MACE-MPA-0 (machine-learned potential) predicts that triclinic Ca2MgH4Bi2O10 [P-1, No. 2] (remark: without LO-TO splitting) has a highest optical phonon frequency at Γ of 2957 cm^-1.